Computed values

Q: What does HSE06 on r²SCAN geometries give for a Ga atom (bonded to 5 O at 1.93 to 1.97 Å) in non-crystalline InGaZnO4 (defect-free, quenched sample 4) (remark: such values missed their lab check; a learned potential made the glass)?
A: The C_Q(⁷¹Ga) is 17.1 MHz.